## D019 Ir$_3$W
r2SCAN results
shear modulus G: 211 GPa
E: 534 GPa

## Ho5BTe4 in C2/m
r2SCAN results
shear modulus G: 41 GPa
E: 102 GPa

## Al$_{10}$ZnO$_{16}$ in Cm
r2SCAN results
shear modulus G: 114 GPa
E: 290 GPa

## AlPd$_4$Ni in Cmmm
r2SCAN results
shear modulus G: 60 GPa
E: 163 GPa